When Rb6Co3Cl14 in P1 is calculated with r2SCAN+U+rVV10, the Co–Cl nearest-neighbor distance is 2.17 Å and the Rb–Cl nearest-neighbor distance is 3.14 Å.
We ran r2SCAN+U on Mn₂FeO₄ in C2/c, no. 15 and found that its Mn–O nearest-neighbor distance is 1.94 Å and its Fe–O nearest-neighbor distance is 2.00 Å.
When Sc₃SiN in Cmcm, no. 63 is calculated with r²SCAN, the Sc–N nearest-neighbor distance is 2.23 Å and the Sc–Si nearest-neighbor distance is 2.78 Å.
We ran r2SCAN+rVV10 on Ba₂As in Fm3̄m, no. 225 and found that its Ba–As nearest-neighbor distance is 3.38 Å.
When Na₃Co₂PdO₆ in C2, no. 5 is calculated with r2SCAN+U, the Co–O nearest-neighbor distance is 1.96 Å, the Pd–O nearest-neighbor distance is 2.03 Å and the Na–O nearest-neighbor distance is 2.29 Å.
We ran r²SCAN on Ca₅Sn₂Bi in I4/mcm, no. 140 and found that its shortest Sn–Sn bond length is 2.94 Å, its Ca–Sn nearest-neighbor distance is 3.22 Å and its Ca–Bi nearest-neighbor distance is 3.45 Å.
We ran r2SCAN+rVV10 on Sr₅Bi₂As in Pnma, no. 62 and found that its Sr–As nearest-neighbor distance is 3.10 Å and its Sr–Bi nearest-neighbor distance is 3.43 Å.
We ran r²SCAN on CaCo₂In₅ in Immm, no. 71 and found that its Ca–Co nearest-neighbor distance is 3.49 Å.
We ran r2SCAN+rVV10 on Ba₂AgSi in R3m, no. 160 and found that its Ag–Si nearest-neighbor distance is 2.67 Å, its Ba–Si nearest-neighbor distance is 3.37 Å and its Ba–Ag nearest-neighbor distance is 3.38 Å.
When Y₂CoFeO₆ in C2/m, no. 12 is calculated with r2SCAN+U, the Co–O nearest-neighbor distance is 1.90 Å, the Fe–O nearest-neighbor distance is 1.98 Å and the Y–O nearest-neighbor distance is 2.22 Å.
We ran r²SCAN on InTa₆Cl₁₈ in R3̄, no. 148 and found that its Ta–Cl nearest-neighbor distance is 2.43 Å and its In–Cl nearest-neighbor distance is 2.56 Å.
When Fe₂PdO in Cm, no. 8 is calculated with r²SCAN, the Fe–O nearest-neighbor distance is 1.90 Å and the Fe–Pd nearest-neighbor distance is 2.53 Å.
We ran r²SCAN on Sr₈N₄F₃ in C2/m, no. 12 and found that its Sr–N nearest-neighbor distance is 2.50 Å and its Sr–F nearest-neighbor distance is 2.65 Å.
We ran r²SCAN on K₂HgPu₃O₁₂ in P1̄, no. 2 and found that its Pu–O nearest-neighbor distance is 1.77 Å, its Hg–O nearest-neighbor distance is 2.01 Å and its K–O nearest-neighbor distance is 2.68 Å.
We ran r²SCAN on BaSr4Ca2 in C2/m and found that its shortest Ba–Ba bond length is 4.27 Å.
We ran r2SCAN+rVV10 on Rb₂ScNpS₄ in P2/m, no. 10 and found that its Sc–S nearest-neighbor distance is 2.63 Å, its Np–S nearest-neighbor distance is 2.79 Å and its Rb–S nearest-neighbor distance is 3.24 Å.